Calculated properties

4H-silicon carbide, O–P complex (O_i–P_C), 4H polytype, charge -1, on the C site with 4 Si at 1.89 Å, atom: P with 4 Si at 2.14 to 2.19 Å, part of the defect; r2SCAN ΔSCF (remark: such values missed their lab check, which had only other elements); P 2p core-level binding energy shift relative to substitutional P on the Si site in charge state +1: -4.04 eV; P 2p BE shift due to initial-state effects, relative to the P-on-Si defect at q = +1: -3.94 eV; final-state component of the P 2p CLS (vs. P_Si with q = +1): -0.10 eV